Calculated properties

* a-SiO2 with an OH site density of 4.1 sites/nm², reaction MoF6 → MoF5* + F* at a full inhibitor layer of acetic acid (bound by AcOH + OH* → C2H3O2* + H2O; 3.4 per nm²), 1.45 nm² cell: HSE06-D3(BJ)//r2SCAN+rVV10 (remark: not checked against measurements; an unconfirmed saddle; one patch of a glass that a learned potential made; the slab has a lower form) TS energy relative to separated reactants 1.17 eV, energy barrier with respect to the adsorbed state 1.53 eV